With transition-state theory on r²SCAN-D4//ωB97M-V, we obtain for the gas-phase reaction W(OtBu)6 → W(OH)(OtBu)5 + Me2C=CH2 (remark: not checked against measurements) a log10 of the high-pressure-limit unimolecular rate constant k∞ in s⁻¹ at 200 °C of -6.5, a log10 of the high-pressure-limit unimolecular rate constant k∞ in s⁻¹ at 300 °C of -3.0 and a log10 of the high-pressure-limit unimolecular rate constant k∞ in s⁻¹ at 400 °C of -0.6.